Simulation summary

Formula & Symmetry & Case & Theory & Remark & Result \\
\hline
(10-10)-oriented SnIrLa surface & P-62m, #189 & 6.4-Å-thick slab & HSE06 & doubtful: it includes the strain energy of another functional's geometry & surface energy γ 1.1 J m-2 \\
PdPtSi & Amm2, #38 & - & PET-OMAD-S (machine-learned potential) & without LO-TO splitting & highest-frequency Γ mode without LO–TO splitting 384 cm⁻¹ \\